formula; system; theory; remark; E_seg relative to a substitutional site in bulk Al3Sc (negative if bound) [eV]
Al3Sc (L12, Cu3Au structure type), Σ5 (210)[001] symmetric tilt GB, Cl on Sc site; substituting on the most compressed Sc site, one solute atom per 1.12 nm²; r2SCAN; "not checked against measurements; the solute relaxes over 1 Å off that site"; -1.09